Calculated properties

PBEsol gives the band of the O-H stretch of OH bonded to Si (one mode per cell) at the reacting site after the step O-Ru(C5H5)* + H2O → O-Ru(OH)* + CpH (earlier: RuCp2 binds at O-H and loses Cp as CpH) on (101)-oriented alpha-cristobalite SiO2 with 4.9 Q3 Si-OH surface sites per nm² (cell area 1.6 nm²) (remark: the product may have lower forms) an average bond length for the stretching mode of 0.973 Å.

r2SCAN with semicore states predicts that an O atom (bonded to 1 In and 2 Ga at 1.84 to 2.11 Å) (the higher in coupling of 2 such) in amorphous 2:3:1 indium-gallium-zinc oxide (sample 6, generated by quenching, no defect introduced) (remark: such values missed their lab check; a learned potential made the glass) has a C_Q (e²qQ/h) of ¹⁷O of 4.30 MHz.

r2SCAN with semicore states predicts that an In atom (bonded to 5 O at 2.06 to 2.31 Å) in amorphous In-Zn-O with In:Zn = 1:2 (sample 5, generated by quenching, no defect introduced) (remark: such values missed their lab check, which had only other elements; a learned potential made the glass; the sign means little, as η is near 1) has a QCC C_Q for In-115 of 251 MHz.

optB88-vdW//rev-vdW-DF2 predicts that CH2* → CH* + H* on Co/Si-terminated CoSi2(110) (remark: not checked against measurements) has a ΔE of reaction with adsorbates at infinite separation of 0.49 eV.

RPBE on r2SCAN+rVV10 geometries predicts that a shorted capacitor of polar (Pca21) Hf0.5Zr0.5O2 (111) between Pt(111) electrodes (6 cation planes thick, ordered alloy, fcc Pt strained to fit the film, abrupt single-domain model, polarization counted from cubic fluorite, with La in place of all the outermost cations and 1/2 O removed for each outermost cation at its top interface, polarized away from the top interface) (remark: not checked against measurements; an electrode reconstructed in the reference capacitor) has a top-interface CBO shift from the stoichiometric-interface value of 0.93 eV.

detailed balance with unit sticking on rev-vdW-DF2 gives CF3C(O)CCOH/Rh(100) (remark: this method missed its lab check on binding energies) a log10(k_des/s⁻¹) at 200 °C of -27.9, a log10(k_des/s⁻¹) at 300 °C of -19.5 and a log10(k_des/s⁻¹) at 400 °C of -13.7.

PBEsol ΔSCF on r2SCAN+rVV10 geometries gives an Al atom (in C2H6Al; bonded to 2 C, and to 2 O of the surface) of reacted AlMe3 (split into C2H6Al (on Ga and O) and CH3 (on Ga)) on beta-Ga2O3 (010) (clean surface) (adsorption density 0.73 nm⁻²) (remark: not checked against measurements; the surface is metastable, as it has a lower form; other products may be lower) an Al 2p3/2 core-level shift vs. Al bonded to 3 C in gas-phase Al(CH3)3 of 0.62 eV.

LAK on r2SCAN geometries predicts that an O atom (bonded to 3 Ga; 2.81 Å from the defect) at an O vacancy holding one H (charge -1; as H on metal; the missing O was bonded to 2 Ga and 1 Zn; nearest metals Ga at 1.4 Å, Zn at 1.8 Å, Ga at 2.2 Å, Ga at 3.1 Å and Ga at 3.2 Å) in amorphous Ga-Zn-O with Ga:Zn = 2:1 (remark: such values missed their lab check; a learned potential made the glass; metals trap two of the electrons) has a C_Q (e²qQ/h) of ¹⁷O of 5.13 MHz.

harmonic transition-state theory on r2SCAN+rVV10//rev-vdW-DF2 predicts that the surface reaction AlCl3* → AlCl2* + Cl* over NiAl(110) (Al/Ni termination) at a Me-amd coverage of 3.0 per nm² (1.64 nm² cell, Me-amd: N,N'-dimethylacetamidinate) (remark: the same calculation in rev-vdW-DF2 missed its lab check on clean surfaces' barriers; may be too fast, as any rise to the separated fragments isn't counted) has a lg(k_fwd/s⁻¹) at 200 °C of 11.2, a lg(k_fwd/s⁻¹) at 300 °C of 11.4 and a lg(k_fwd/s⁻¹) at 400 °C of 11.6.

r²SCAN gives the lithium–arsenic complex (LiGa–AsN) in gallium mononitride (GaN) (energetically preferred configuration in each charge state) (remark: not checked against measurements) a (−1/−2) CTL above the VBM of 1.70 eV, a pressure coefficient of the energy separation from the VBM up to the (-1/-2) level of 13 meV/GPa and a pressure coefficient of EC − ε(-1/-2) of 23 meV/GPa.

DLPNO-CCSD(T)/CBS//B3LYP-D4 plus ωB97M-V/SMD solvation predicts that the aqueous cleavage of the Si-O bond of Si(OSiH3)F2-OSiH3 (a cluster model of SiO2) by water (no further explicit waters, etchant at 1 mol/L, an alternative to the lowest path found, associative path) (remark: this method missed its lab check) has a ΔG‡ at 25 °C (maximum rise in G from the reactants or any prior minimum) of 139.2 kJ mol⁻¹.

G0W0@ωB97X-D3(BJ)//ωB97X-D3(BJ) predicts that gaseous GeHMe2Cl (name: chlorodimethylgermane) has an IE of occupied level 7, numbered from the top with degenerate levels merged of 17.4 eV.

r2SCAN on HSE06 geometries predicts that a substitutional tantalum impurity at the silicon site (TaSi) in 4H-carborundum (4H polytype, charge -1, spin 1, on the quasi-cubic site of Si, about C3v symmetry, nucleus: Si with 4 C at 1.84 to 1.92 Å, 2.89 Å from the atom with the most spin, mean of 3 alike) (remark: the isotropic part lacks core polarization) has an isotropic HFCC of ²⁹Si of -27.2 MHz and an axial component b of the ²⁹Si hyperfine tensor (A∥ = a + 2b) of -0.55 MHz.

r2SCAN on HSE06 geometries predicts that the zirconium–carbon complex (ZrHf–CO) in ferroelectric orthorhombic hafnium(IV) oxide (charge -1, spin 1/2, on the O site with 4 Hf at a mean 2.18 Å, about C1 symmetry, nucleus: O with 3 Hf at 2.08 to 2.12 Å, 4.26 Å from the atom with the most spin) (remark: this charge is never the stable one; the electron may be partly the host's own; in a test radical the isotropic part was over 25% off the all-electron value) has an isotropic part of the ¹⁷O hyperfine tensor of -10.7 MHz and an A_dip(¹⁷O) (A∥ = A_iso + 2A_dip) of -3.15 MHz.

PBEsol on r2SCAN geometries gives one impact of a neutral 35 eV Ar atom on restructured a-Si3N4 with NH2 and NH (incident along the normal, aimed at a point 0.1 Å from the highest Si atom, on a line that passes 0.60 Å from H 0.7 Å above the top and 0.66 Å from N at the top, slab at 0 K) (remark: not checked against measurements; a longer run might end differently; one trajectory, not a mean; a learned potential made the glass) an energy of the relaxed post-impact slab and all outgoing species at rest, relative to the initial slab plus the isolated projectile of 4.05 eV.

CCSD(T)//ωB97X-D3(BJ) predicts that the gas-phase dissociative electron attachment e⁻ + GeMe3(OSiH3) → GeMe3⁻ + SiH3O (remark: not checked against measurements) has an Eth (thermochemical, 0 K) of 3.70 eV.